Calculated properties

Formula	Symmetry	Method	Result
tetragonal CaRhN	P4/mmm	r2SCAN	mean Bader basin volume (Ca) 12.5 Å³; mean Bader basin volume (Rh) 23.2 Å³; mean Bader basin volume (N) 12.6 Å³
Ca2MgSnN	P4/mmm	r2SCAN	states at the Fermi level 0.34 per eV per atom
WCo2RuP4	P-6m2	r2SCAN	states at the Fermi level per eV per atom of its element (W 5d) 0.15; states at the Fermi level per eV per atom of its element (Co 3d) 0.62; states at the Fermi level per eV per atom of its element (Ru 4d) 0.72; states at the Fermi level per eV per atom of its element (P 3p) 0.20
orthorhombic WMoCo	Fddd	r2SCAN	colour CIELAB (L*) 82; colour CIELAB (a*) 0.00; colour CIELAB (b*) 3; colour CIELAB (C*) 3
orthorhombic AlTi2V2S8	Imm2	r2SCAN	largest spin moment within a sphere 1.75 μB; best other order less best altermagnet -146 meV per magnetic atom
tetragonal Ca2MgGaN	P4/mmm	r2SCAN	reflectance (450 nm) 37 %; reflectance (550 nm) 29 %; reflectance (633 nm) 35 %; reflectance (650 nm) 35 %
orthorhombic Fr2CoSe2	Ibam	r2SCAN+rVV10	sizes of spin moments (with spin-orbit coupling, Co) 2.31 μB
rhombohedral Sr2La3CuFe4O15	R-3m	r2SCAN+U	log moment slope with log volume 0.15; hydrostatic bulk modulus 179 GPa